r2SCAN+D3(BJ)-ATM run on Ca2SrTeO6 [R-3], F_O, 1 of 18 replaced finished: net spin moment of the cell = 1 μB, largest spin moment on one atom = 0.149 μB
DFT-LDA run on antiferrodistortive TiSrO3, Mg_Ti, 1 of 8 replaced (remark: doubtful) finished: net spin moment of the cell = 0.224 μB, largest spin moment on one atom = 0.025 μB
DFT (r2SCAN) run on Al3AsSb2 [P63mc], neutral Sb_i, 48-atom supercell (remark: doubtful: the moment doesn't fit the electron count, so bands are partly filled on this k-mesh) finished: net spin moment of the cell = 0.778 μB, largest spin moment on one atom = 0.067 μB
r2SCAN+D3(BJ)-ATM run on chalcopyrite AlCuSe2, Nb_Cu, 1 of 10 replaced finished: net spin moment of the cell = 4 μB, largest spin moment on one atom = 2.226 μB
r2SCAN+rVV10 run on BiCuSrS3 [Cmcm], neutral V_Bi, 36-atom supercell (remark: doubtful: the moment doesn't fit the electron count, so bands are partly filled on this k-mesh) finished: net spin moment of the cell = 2.882 μB, largest spin moment on one atom = 0.237 μB
r2SCAN+D3(BJ) run on K2NaSbCl6 [R3], neutral K vacancy (site 1 of 2), 30-atom cell finished: net spin moment of the cell = 1 μB, largest spin moment on one atom = 0.211 μB
DFT (PBEsol) run on Na2KSbCl6 [R3], Sr_Na (site 1 of 2), 1 of 8 replaced finished: net spin moment of the cell = 1 μB, largest spin moment on one atom = 0.125 μB
DFT-LDA run on 3R-InAgO2, Cd_In, 1 of 7 replaced (remark: doubtful) finished: net spin moment of the cell = 0.978 μB
DFT (PBEsol) run on AgRbCsSb [P21/m], neutral V_Cs, 32-atom supercell finished: net spin moment of the cell = 0.998 μB, largest spin moment on one atom = 0.059 μB
rVV10 run on Ga2TeS [Cm], Zn_Ga (site 1 of 6), 1 of 18 replaced (remark: doubtful) finished: net spin moment of the cell = 0.499 μB, largest spin moment on one atom = 0.058 μB
EV93 run on Ga3Fe [P42/mnm], Au_Ga (2-fold site), Au doping level: 8.33% (remark: doubtful: the moment doesn't fit the electron count, so bands are partly filled on this k-mesh) finished: net spin moment of the cell = 1.875 μB, largest spin moment on one atom = 1.198 μB
DFT (PBEsol) run on Zn2MgS3 [Pmn21], P_S (next to 1 Mg and 3 Zn), 1 of 12 replaced (remark: doubtful: the moment doesn't fit the electron count, so bands are partly filled on this k-mesh) finished: net spin moment of the cell = 0.775 μB, largest spin moment on one atom = 0.217 μB
mTASK run on β-ZnP2 [P2_1/c], zinc-site boron (site 1 of 2), 1 of 8 replaced (remark: doubtful: the k-mesh, or the interpolation on it, may be too coarse) finished: net spin moment of the cell = 0.333 μB, largest spin moment on one atom = 0.037 μB
DD-r2SCANH run on CsH4AlO2F4 [C2/c], neutral F vacancy (site 1 of 2), 24-atom cell finished: net spin moment of the cell = 1 μB, largest spin moment on one atom = 0.044 μB
DFT (r2SCAN) run on wolframite TaInO4, Pt_Ta, Pt doping level: 25% finished: net spin moment of the cell = 1 μB, largest spin moment on one atom = 0.326 μB
hybrid DFT (HSE06) run on Sn3VS8 [R-3m], Te_S (next to 3 Sn), 1 of 16 replaced (remark: doubtful) finished: net spin moment of the cell = 1.995 μB, largest spin moment on one atom = 1.716 μB